Simulation summary

Ni$_{4}$Y$_{3}$B$_{4}$N$_{3}$ (space group I4/mmm) / r²SCAN / average Bader volume of Y: 12.8 Å3 / average Bader volume of Ni: 11.9 Å3 / average Bader volume of B: 6.7 Å3 / average Bader volume of N: 13.6 Å3
Pt3InGa2 (space group P21/m) / r²SCAN / average Bader volume of Pt: 21.1 Å3 / average Bader volume of In: 17.0 Å3 / average Bader volume of Ga: 12.1 Å3
AgSrF$_{4}$ (space group I4/mcm) / r²SCAN / average Bader volume of Ag: 16.4 Å3 / average Bader volume of Sr: 16.1 Å3 / average Bader volume of F: 14.7 Å3
C$_{18}$H$_{15}$Cl$_{2}$N$_{3}$O$_{2}$ (space group P$\bar{1}$) / r²SCAN+rVV10 / average Bader volume of C: 9.7 Å3 / average Bader volume of H: 6.2 Å3 / average Bader volume of O: 16.7 Å3 / average Bader volume of N: 11.9 Å3 / average Bader volume of Cl: 30.5 Å3
Ca2Au2Ge (space group C2/c) / r²SCAN / average Bader volume of Ca: 14.0 Å3 / average Bader volume of Au: 28.4 Å3 / average Bader volume of Ge: 27.0 Å3
tetragonal Mn2NiGa (space group I-4m2) / r²SCAN / average Bader volume of Mn: 11.9 Å3 / average Bader volume of Ni: 13.4 Å3 / average Bader volume of Ga: 14.0 Å3
C$_{26}$H$_{37}$ClO$_{6}$SSi (space group P1) / r²SCAN+rVV10 / average Bader volume of H: 6.9 Å3 / average Bader volume of Si: 4.2 Å3 / average Bader volume of C: 9.3 Å3 / average Bader volume of O: 17.1 Å3 / average Bader volume of S: 6.8 Å3 / average Bader volume of Cl: 29.0 Å3
AuPt$_{6}$V (space group P4/mmm) / r²SCAN / average Bader volume of V: 8.8 Å3 / average Bader volume of Pt: 16.2 Å3 / average Bader volume of Au: 15.9 Å3
ordered NbSe$_{0.5}$S$_{1.5}$ (space group R$\bar{3}$m) / r²SCAN+rVV10 / average Bader volume of Nb: 12.4 Å3 / average Bader volume of Se: 26.7 Å3 / average Bader volume of S: 24.1 Å3
AuSr$_{2}$As$_{2}$ (space group C2/m) / r²SCAN+rVV10 / average Bader volume of Sr: 19.6 Å3 / average Bader volume of Au: 27.9 Å3 / average Bader volume of As: 32.0 Å3
Ni$_{3}$Ta$_{2}$Se$_{8}$ (space group Pbam) / r²SCAN / average Bader volume of Ni: 12.3 Å3 / average Bader volume of Ta: 13.0 Å3 / average Bader volume of Se: 27.1 Å3
Mg$_{2}$Cs$_{2}$Te$_{3}$ (space group C2/m) / r²SCAN+rVV10 / average Bader volume of Cs: 41.2 Å3 / average Bader volume of Mg: 7.5 Å3 / average Bader volume of Te: 59.3 Å3
CuAgSe$_{2}$ (space group C2/m) / r²SCAN / average Bader volume of Ag: 20.1 Å3 / average Bader volume of Cu: 13.4 Å3 / average Bader volume of Se: 24.6 Å3
KLi2Ga2Ge2 (space group R-3m) / r²SCAN / average Bader volume of K: 22.8 Å3 / average Bader volume of Li: 3.5 Å3 / average Bader volume of Ga: 23.5 Å3 / average Bader volume of Ge: 33.5 Å3
CoMn3N4 (space group I-42m) / r²SCAN / average Bader volume of Co: 9.8 Å3 / average Bader volume of Mn: 9.4 Å3 / average Bader volume of N: 12.3 Å3
Ba6AuP2I3 (space group C2/m) / r²SCAN+rVV10 / average Bader volume of Ba: 30.4 Å3 / average Bader volume of Au: 48.9 Å3 / average Bader volume of P: 44.1 Å3 / average Bader volume of I: 54.2 Å3
Mo3Al2C (space group P4132) / r²SCAN / average Bader volume of Mo: 16.2 Å3 / average Bader volume of Al: 11.2 Å3 / average Bader volume of C: 9.6 Å3
AuPd$_{2}$Zr (space group I4/mmm) / r²SCAN / average Bader volume of Zr: 12.7 Å3 / average Bader volume of Pd: 17.3 Å3 / average Bader volume of Au: 19.6 Å3
NbTi$_{3}$AlCa$_{5}$Si$_{5}$O$_{25}$ (space group P$\bar{1}$) / r²SCAN / average Bader volume of Ca: 11.9 Å3 / average Bader volume of Al: 3.2 Å3 / average Bader volume of Ti: 6.7 Å3 / average Bader volume of Nb: 8.7 Å3 / average Bader volume of Si: 2.8 Å3 / average Bader volume of O: 14.2 Å3
Ni3Zn2P (space group R-3m) / r²SCAN / average Bader volume of Ni: 11.3 Å3 / average Bader volume of Zn: 11.7 Å3 / average Bader volume of P: 13.6 Å3
Rh$_{7}$Y$_{3}$As$_{4}$ (space group C2/m) / r²SCAN / average Bader volume of Y: 14.0 Å3 / average Bader volume of Rh: 17.9 Å3 / average Bader volume of As: 17.1 Å3
NpLiF$_{6}$ (space group C2/m) / r²SCAN+U / average Bader volume of Li: 3.0 Å3 / average Bader volume of Np: 15.3 Å3 / average Bader volume of F: 16.4 Å3
Pu$_{3}$InRb$_{3}$S$_{8}$ (space group R$\bar{3}$m) / r²SCAN+rVV10 / average Bader volume of Rb: 28.2 Å3 / average Bader volume of In: 15.7 Å3 / average Bader volume of Pu: 20.0 Å3 / average Bader volume of S: 32.3 Å3
CoFe$_{4}$Zr$_{5}$ (space group P4/mmm) / r²SCAN / average Bader volume of Zr: 14.4 Å3 / average Bader volume of Fe: 17.9 Å3 / average Bader volume of Co: 18.2 Å3